N interstitial in a TiN(001)/monoclinic HfO2(010)/TiN(001) stack (2.1 Å from the outermost atomic plane of the electrode at interface 1, 9.4×10¹³ cm⁻²) was studied in LAK (remark: one site in one model; the defect moves or rebonds away from this site; includes a wider rearrangement of the stack; not checked against measurements), where its formation energy with EF at the electrode Fermi level, relative to N2 molecules equals -3.53 eV.